Simulation summary

crystal	space group	system	measured	functional	remark	result
GaIn₂Zn₃As₃Te₃	#25	-	-	r2SCAN+rVV10	-	shear modulus 29 GPa; modulus of elasticity 74 GPa
Sc3Ti4WN8	I4/mmm	-	-	r2SCAN	-	bulk modulus 274 GPa
CuBaH	#194	-	-	r2SCAN	-	formation energy -0.23 eV/atom
V₇CrNi₈Sr₂Ba₂O₃₂	#1	-	-	r2SCANh	-	electronic band gap (r2SCANh hybrid meta-GGA) 1.91 eV; offset of the lowest direct bandgap above the fundamental bandgap with the r2SCANh hybrid functional 0.00 eV
Be₂CaN₂	#14	-	-	HSEsol	-	theoretical Eg^dir 3.13 eV; theoretical density 2.68 g cm⁻³; signed distance to the hull of all other phases (positive above) 36 meV atom⁻¹
SnNbNi₂	#225	-	-	r2SCAN	-	formation energy -0.20 eV/atom
Na₂SiB₃	#166	-	-	r2SCAN+rVV10	-	cell volume per atom 14.6 Å³/atom
Sc₂Se₂S	#12	-	-	r2SCAN	-	formation energy -2.04 eV/atom
CuBaSi₂O₆	#139	-	-	r2SCAN	-	bulk modulus 86 GPa
BeV2O6	P-1	element: Li	-	r2SCAN+U	-	average binding energy Eb of Li inserted into the lattice voids 3.02 eV; average lithium insertion voltage 3.02 V; ΔV/V0 on Li insertion -8.5 %; number of Li atoms inserted per formula unit 1; E_hull of the Li-filled phase (that phase excluded from the hull) 83 meV atom⁻¹
ReMo₃Si₈	#123	-	-	r2SCAN	-	formation energy -0.42 eV/atom
GaSe₂	#2	-	-	the study of doping limits (r2SCAN+rVV10, against HSE06's band edges)	-	E_CBM − E_pin for n-type doping 0.89 eV
In₃CdMgCu₃Si₄S₁₆	#7	-	-	r2SCAN	-	shear modulus 21 GPa; modulus of elasticity 54 GPa
SnMgF₆	#163	-	-	HSE06	-	theoretical band gap 7.71 eV
Na7CuCl8	Fm-3m	-	-	the study of doping limits (r2SCAN+rVV10, against HSE06's band edges)	-	E_CBM − E_pin for n-type doping 3.66 eV
Mg3Sc2GeS4	Cm	-	-	HSEsol	-	cell volume per atom 18.3 Å³/atom
Ir₄NdCsSi₄	#129	(001) surface	-	r2SCAN	-	γ_surf 0.35 J/m²
PbSr₃Se₄	#65	-	-	r2SCAN+rVV10	-	cell volume per atom 30.2 Å³/atom
MgNi	Fd-3m	-	-	r2SCAN	-	shear modulus 55 GPa; modulus of elasticity 134 GPa
Be₂BaAs₂	#140	(112) surface	-	r2SCAN+rVV10	-	γ_surf 0.66 J/m²
TaScCa₂O₆	#146	(101̄0) surface, against: GaAs	-	HSE06, as a correction to r2SCAN	a learned potential puts a cut that couldn't be used 0.14 J/m² lower	HSE06 ionization potential 7.02 eV; electron affinity χ calculated with HSE06 1.28 eV
monoclinic As2Se3	P21/c	-	density = 4.85 g/cm³ (monoclinic, single crystal, 293 K)	r2SCAN+D4	-	theoretical density 4.83 g cm⁻³; signed distance to the hull of all other phases (positive above) -32 meV atom⁻¹
Li2Rh2ZnAl2Si	P-4m2	-	-	r2SCAN	-	theoretical density 5.83 g cm⁻³; signed distance to the hull of all other phases (positive above) 120 meV atom⁻¹; cohesive energy (E_coh) 4.04 eV/atom; N(EF) 0.33 per eV per atom
IrNb	#123	(101) surface	-	PBEsol	-	WF 4.37 eV
HfMgGdRb₃O₆	#5	-	-	r2SCAN	-	shear modulus 51 GPa; modulus of elasticity 130 GPa
GaCu₁₆La₁₅O₄₈	#8	-	-	r2SCAN+U	-	formation energy -2.19 eV/atom
Cu₃PSe₂S₂	#113	-	-	r2SCAN	-	bulk modulus 79 GPa
(C₁₆H₁₇ONSe)(C₁₆H₁₇O₂N)	#1	(010) surface	-	r2SCAN+D4	-	γ_surf 0.10 J/m²
Ta₆CaO₁₆	#6	-	-	r2SCAN	-	cell volume per atom 11.8 Å³/atom
ordered NiAs₀.₅P₀.₅	#14	-	-	r2SCAN	-	shear modulus 66 GPa; modulus of elasticity 171 GPa
GaIn₃Na₄Ge₄Se₁₆	#81	-	-	r2SCAN+rVV10	-	shear modulus 10 GPa; modulus of elasticity 27 GPa
Ca₂OSe	#47	-	-	HSEsol	-	theoretical Eg^dir 2.81 eV; theoretical band gap including spin-orbit coupling 2.77 eV; theoretical density 3.64 g cm⁻³; signed distance to the hull of all other phases (positive above) 59 meV atom⁻¹